Calculated properties

- Ge(001)-(2×1):H surface, band of the symmetric Ge-H stretch of GeH2 bonded to two Ge (2 modes per cell) at the reacting site before the step H* + H* → H2(g) (with both atoms from the first of two neighbouring top atoms that aren't dimerised (GeH-H and GeH-H); each site atom also has an outer H), cell covering 2.6 square nanometres: rev-vdW-DF2 harmonic band position averaged over modes with intensities as weights 1982 1/cm
- wurtzite Al0.67Sc0.33N with Ca on 2.08% of the cation sites and Ti on 2.08% of the cation sites, stress-free, one quasi-random Al30Sc16TiCaN48 cell: r²SCAN+rVV10 (remark: the same calculation in HSE06 missed its lab check) calculated energy gap (counting any defect levels) 3.30 eV
- Ni at the Σ9 (221)[1$\bar{1}$0] symmetric tilt boundary in face-centred cubic Cu, dopant on Cu site, 2.61 dopant atoms/nm²: r²SCAN + Landauer transport (remark: this method missed its lab check on pure metals' clean boundaries; the solute hardly binds there; the solute's site lies off the boundary plane; may not be converged) increase in resistance-area product over the clean boundary 0.048 fΩ m², ASR (area-specific resistance) 0.297 fΩ m², average electron reflection coefficient 25.3 %, Landauer conductance divided by cross-sectional area 0.8510 ×10¹⁵ S/m²
- one Ti-for-Si substitution 1.5 Å deep in IrSi(011) with Si termination, b < a < c setting: rev-vdW-DF2 (remark: a whole plane shifted sideways, so it may depend on the slab's size) vertical offset of Ti above the highest atoms of the clean substrate -1.67 angstrom, off-centre displacement of the titanium atom 0.44 angstrom, closest titanium–iridium contact distance 2.49 angstrom, closest titanium–silicon contact distance 2.70 angstrom, q$_{Bader}$(Ti) 1.41 e, maximum host-atom displacement Δr$_{max}$ 0.44 angstrom
- tetragonal (P42/nmc) Hf0.5Zr0.5O2 with Si on 6.25% of the cation sites, clamped to the polar phase's (001) plane at -3% biaxial strain, in its own lowest orientation, one quasi-random Hf15Zr15Si2O64 cell: PBEsol (remark: not checked against measurements; the tetragonal cell is distorted, and is tetragonal only on average) one third of the trace of the optical dielectric tensor 5.18
- Al (Fm$\bar{3}$m), under uniaxial tension along [100], all other stress components relaxed: RPBE (remark: past the first instability in r2SCAN) true tensile stress σ at ε = 35% 11.9 GPa, true tensile stress σ at ε = 37.5% 11.9 GPa, true tensile stress σ at ε = 40% 11.8 GPa, true tensile stress σ at ε = 42.5% 11.6 GPa
- SiBrI$_{2}$⁺ + H + 2e⁻ channel in electron ionization of gaseous SiHBrI$_{2}$: r²SCAN-D4//ωB97X-D3(BJ) (remark: not checked against measurements) E$_{th}$ (thermochemical, 0 K) 10.80 eV
- nitrogen incorporated in place of oxygen in an amorphous oxide of In, Ga and Zn in the atomic ratio 4:2:3, original O-site coordination: 1 Zn + 3 In at 1.94, 2.12, 2.24 and 2.28 Å, respectively: HSE06 (relaxed in HSE06) (remark: a learned potential made the glass; not checked against measurements, and a related check on crystals missed; one site in one model) correlation energy U including structural relaxation -0.35 eV